[vdW-DF-cx] orthorhombic MoNi₂Si₃ in Pmc2₁, No. 26, neutral nickel vacancy (V_Ni) (next to 3 Mo, 2 Ni and 5 Si), 24-atom cell, from the pure elements (remark: doubtful: it includes the strain energy of another functional's geometry): defect formation energy = 2.07 eV
[LDA] monoclinic AsBi₃Se₃ in P2₁/m, No. 11: harmonic average of the effective mass of holes over crystal directions = 0.294 m_0
[HSE12s] tetragonal Al₃AuLa₂Zn₄ in P4̄m2, No. 115, cadmium replacing aluminum (Cd_Al) (5-fold site), 1 in 12: N(E) within ~0.4 eV of EF = 0.419 states/eV per atom
[optB86b-vdW] trigonal Cl₆KMgSb in P312, No. 149, germanium replacing antimony (Ge_Sb), 25% Ge: net μ_spin per cell = 1.002 μ_B, largest single-site spin moment (m_max) = 0.274 μ_B
[r2SCAN] trigonal CN₃Nb₂W₂ in P3m1, No. 156, bismuth replacing tungsten (Bi_W) (site 1 of 4), 8.33% Bi: a = 2.943 Å, unit-cell edge length c = 23.05 Å, mean dopant–neighbour distance over the 6 closest atoms = 2.410 Å, relative variation of the volume per atom = 2.093 %
[PBEsol] RbLiCd3O4 in Cm, (010) surface, 3.7 Å film: electron affinity (EA) = 2.15 eV
[PBEsol] monoclinic Al₂FeLiO₆ in C2/m, No. 12, manganese replacing iron (Mn_Fe), 1 in 5 (remark: not the ground state): net μ_spin per cell = 14 μ_B, largest single-site spin moment (m_max) = 2.316 μ_B
[HSE12s] cubic Cl₆Cs₂MnTl in Fm3̄m, No. 225, (110) surface plane, 11.2 Å film: largest single-site spin moment (m_max) = 4.556 μ_B